Calculations on the Ti(CH3)Cl3/SiH3CH3 thermal ALD process for TiSi2 on Si-terminated C49 TiSi2(021) (a < c < b setting) (doses: 10 Pa for 2 s then 100 Pa for 10 s, with 5 s purges) with a mean-field microkinetic model on r²SCAN+rVV10//rev-vdW-DF2 (worse than guessing on published processes) (remark: this model missed its lab check; the model has no sink for the precursor's carbon, so any that stays limits growth; saturation is unsure, as dense layers rebuild the surface; no growth of TiSi2, with solid C favoured; that may be false, as this functional puts deposition too far uphill) yield a net per-cycle Si growth at 100 °C of 0.00 atoms/nm², a net per-cycle Ti growth at 100 °C of 0.00 atoms/nm², a net per-cycle Si growth at 200 °C of 0.00 atoms/nm², a net per-cycle Ti growth at 200 °C of 0.00 atoms/nm², a net per-cycle Si growth at 300 °C of 0.0092 atoms/nm² and a net per-cycle Ti growth at 300 °C of 0.00 atoms/nm².

With a mean-field microkinetic model on r²SCAN+rVV10//rev-vdW-DF2 (worse than guessing on published processes), we obtain for thermal-mode ALD of WSi2, step 1 WBr5, step 2 SiH3CH3, on the Si-terminated tetragonal WSi2(112) growth surface (doses: 10 Pa for 2 s then 100 Pa for 10 s, with 5 s purges) (remark: this model missed its lab check; growth from the precursor alone may be false; some by-products' volatility is assumed; saturation is unsure, as dense layers rebuild the surface; no growth of WSi2; that may be false, as this functional puts deposition too far uphill) a net per-cycle Si growth at 100 °C of 0.00 atoms/nm² and a net per-cycle W growth at 100 °C of 0.00 atoms/nm².

Calculations on ZrSi2 by thermal ALD from Zr(N(CH3)2)4 (first pulse) and SiH3Cl (second pulse) on the Si-terminated ZrSi2(021) surface (axes c < a < b) (doses: 10 Pa for 2 s then 100 Pa for 10 s, with 5 s purges) with a mean-field microkinetic model on r²SCAN+rVV10//rev-vdW-DF2 (worse than guessing on published processes) (remark: this model missed its lab check; growth from the precursor alone may be false; the model has no sink for the precursor's carbon, so any that stays limits growth; saturation is unsure, as dense layers rebuild the surface; self-limited growth, off the film's composition, with solid ZrC favoured; the precursor alone deposits more if its residues can form a compound; not yet steady; growth that counts as self-limited may still rise with the dose) yield a net per-cycle Si growth at 400 °C of 0.033 atoms/nm² and a net per-cycle Zr growth at 400 °C of 0.54 atoms/nm².